DFT results

| Compound | Functional | Remark | Result |
|---|---|---|---|
| W(100) slab with a single Sb-for-W substitution at 4.6 Å depth | RPBE on rescaled rev-vdW-DF2 geometries | the same calculation in rev-vdW-DF2 missed its lab check on pure metals | formation energy of substitutional Sb at the W site relative to SbH3(g) − 3/2 H2(g) and W(s) 1.59 eV |
| In_Si in CoSi(100) (Co/Si-terminated, site depth 4.4 Å) | RPBE on rescaled rev-vdW-DF2 geometries | the same calculation in rev-vdW-DF2 missed its lab check on pure metals; the clean slab may be magnetic | formation energy of substitutional In at the Si site relative to InH3(g) − 3/2 H2(g) and Si(s) 1.00 eV |